First-principles data

## FeCo₃Pd₂ (P3m1), (112̄0) facet, t_film = 3.9 Å
HSE06 results
remark: doubtful
spin polarisation near the Fermi level: -23.41 %